First-principles data

* amorphous InGaZnO<sub>4</sub> quenched at 270 K/ps, Ga atom (bonded to 4 O at 1.83 to 1.96 Å), undefected host, quenched structure no. 3: r2SCAN with semicore states (remark: such values missed their lab check; a learned potential made the glass) ⁷¹Ga QCC (C_Q) 22.0 MHz